Simulation summary

According to HSE12s, TiPtAg₂ in P2₁/m, #11 (in the TiPtCo₂ lattice) has a computed electronic band gap of 0.00 eV.

According to HSE06, CrAl in Fd-3m (+3% biaxial strain in the (110) plane) has a computed electronic band gap of 0.38 eV.

At the B3LYP level, Hf₂PtNiSi₂ in R3m, #160 shows a computed electronic band gap of 1.73 eV.

At the HSE06+D3(BJ) level, Ti2AsPSe8 in C2/m (-3.6% biaxial strain in the (001) plane) shows a computed electronic band gap of 0.00 eV.

According to HSE06+D3, Hf₂SnS₅Se in P3m1, #156 (under biaxial strain of +3% in the (0001) plane) has a computed electronic band gap of 1.59 eV.

According to HSE06, ordered Sc₀.₁₂₅Al₀.₇₅Ga₀.₁₂₅N in P3m1, #156 has a computed electronic band gap of 3.99 eV.

At the evGW@r2SCAN level, CaCoS2O8 in C2/m (-0.5% uniaxial strain along [100]) shows a computed electronic band gap of 7.99 eV.

At the PBEsol level, Ba₃Ga₄Ge₂ in C2/m, #12 (in the Ba₃Ga₄Si₂ lattice) shows a computed electronic band gap of 0.00 eV.

When unstrained YCuO2 (phase not stated) is measured, the optical gap is 3.5 eV. According to LAK, 2H-YCuO2 in P63/mmc (+1.2% biaxial strain in the (10-10) plane) has a computed electronic band gap of 3.03 eV.

At the BLYP level, LaPtAlO₆ in P312, #149 (-3% biaxial (101̄0) strain at constant perpendicular cell length) shows a computed electronic band gap of 0.00 eV.

At the GW (G0W0@PBEsol) level, a sheet of Hf4ZrSe10 (+3% biaxial strain in its plane) shows a computed electronic band gap of 2.17 eV.

According to HSE06, Ir₃Ge in Pm3̄m, #221 has a computed electronic band gap of 0.00 eV.

According to r2SCAN-L, Sr4RhAg3 in R-3m has a computed electronic band gap of 0.00 eV.

According to LDA, Hf₄NiPd₇Sn₄ in P4̄3m, #215 has a computed electronic band gap of 0.00 eV.

At the HSE06@PBE level, NaMgSb in P4/nmm, #129 (uniaxially strained by -1% along [110]) shows a computed electronic band gap of 1.55 eV.

At the PBEsol level, ordered IrBiTe₀.₂₅S₀.₇₅ in R3, #146 shows a computed electronic band gap of 0.37 eV.

According to LC-ωPBE, HfSn₂S₂Se₄ in Cm, #8 (uniaxially strained by +2.4% along [010]) has a computed electronic band gap of 5.82 eV.

According to LDA, NiRhPdGa in F4̄3m, #216 (under biaxial strain of +2% in the (001) plane) has a computed electronic band gap of 0.00 eV.

According to PBEsol+DMFT, Fe₄CoPd₂Ni in I4/mmm, #139 has a computed electronic band gap of 0.00 eV.

According to HSE06, ordered Cd₀.₄Hg₀.₆S₀.₄Se₀.₆ in Cm, #8 has a computed electronic band gap of 0.64 eV.

At the AM05 level, Sc5Tl3 in P4/mmm shows a computed electronic band gap of 0.00 eV.

At the PBEsol level, Zn₃HfSe₂Br₆ in P2₁/c, #14 shows a computed electronic band gap of 2.21 eV.

According to PBEsol+DMFT, PdAu in Pm3̄m, #221 has a computed electronic band gap of 0.00 eV.

At the HSE06 level, MgSiSbAs in I2₁2₁2₁, #24 shows a computed electronic band gap of 1.27 eV.